1. La12Ni6In (Im-3): r²SCAN size of the Ni NMR quadrupolar coupling C_Q 27.1 MHz, highest-frequency Ni NQR line 14.2 MHz, principal EFG component V_zz at the In site 0.00 ×10²¹ V/m²
2. NiFeTa4O12 (Cmmm): r2SCAN+U ⟨V_Bader⟩(Ni) 9.1 Å3, ⟨V_Bader⟩(Fe) 9.4 Å3, ⟨V_Bader⟩(Ta) 8.9 Å3, ⟨V_Bader⟩(O) 12.7 Å3
3. Hf4AuC2Sb (P-6m2): r²SCAN Re(ε) at 633 nm -5.2, imaginary part of the relative permittivity at 633 nm 17
4. Cs4OAt2 (I4/mmm): HSE calculated E_g 1.74 eV
5. Ca12Co7FeO24 (P2): r2SCAN+U E_form -2.40 eV per atom
6. Cu3Si (Pm-3n): r²SCAN Re(ε) at 633 nm -3.1, imaginary part of the relative permittivity at 633 nm 42
7. Cs2NpPuSe4 (P2/m): r2SCAN+rVV10 shifted to the HSE06 gap RI (long-wavelength limit) 2.39, clamped-ion dielectric permittivity ε(∞) 5.72, refractive index at 589 nm 2.42, Δn (long-wavelength limit) 0.302, birefringence at a wavelength of 589 nm 0.471, photon energy hν at the 1 per micron onset of direct absorption 1.65 eV
8. SrGdAgTe2Se (Cmcm): r2SCAN+rVV10 size of the spin moment per gadolinium atom with spin-orbit interaction included 6.98 μ_B
9. LiBH4·H2O (P21/c): r2SCAN+rVV10 size of the B NMR quadrupolar coupling C_Q 0.183 MHz, highest-frequency B NQR line 0.099 MHz, principal EFG component V_zz at the O site -14.0 ×10²¹ V/m², oxygen electric field gradient (EFG) asymmetry parameter 0.78, size of the O NMR quadrupolar coupling C_Q 8.64 MHz, highest-frequency O NQR line 2.37 MHz
10. RaWO4 (I41/a): r²SCAN electron mass m* in the basal (ab) plane 1.5 m_0, electron effective mass along the c axis 24 m_0
11. K2Zr(BO3)2 (R-3m): r2SCAN + SOC hole-band spin splitting 0.00 meV, valence-band spin-splitting coefficient α 0.00 eV Å, conduction-electron spin splitting 0.00 meV, coefficient α of the linear-in-k spin splitting in the conduction band 0.00 eV Å
12. V7Au (Pm-3): r²SCAN Re(ε) at 633 nm -9.8, imaginary part of the relative permittivity at 633 nm 27
13. Y4Pd12Zn (Im-3m): r²SCAN average QTAIM charge of Y 1.77 e, average QTAIM charge of Pd -0.62 e, average QTAIM charge of Zn 0.32 e
14. Ba4AuZn3 (Pmm2): r²SCAN average QTAIM charge of Ba 1.03 e, average QTAIM charge of Au -1.47 e, average QTAIM charge of Zn -0.88 e
15. Am2Ta2O7 (Fd-3m): r²SCAN Im ε_inter at ħω = 0.5 eV 11, Im ε_inter at ħω = 0.75 eV 11, Im ε_inter at ħω = 1 eV 9.4, Im ε_inter at ħω = 1.25 eV 4.2, Im ε_inter at ħω = 1.5 eV 3.1, Im ε_inter at ħω = 2 eV 0.84
16. RbKCl2 (R-3m): r2SCAN+rVV10 average QTAIM charge of Rb 0.85 e, average QTAIM charge of K 0.85 e, average QTAIM charge of Cl -0.85 e